1. tetragonal Pt<sub>2</sub>Mn<sub>2</sub>Y<sub>5</sub>Er<sub>3</sub> (space group I-4m2, no. 119): DFT-PBE E<sub>form</sub> -0.39 eV/atom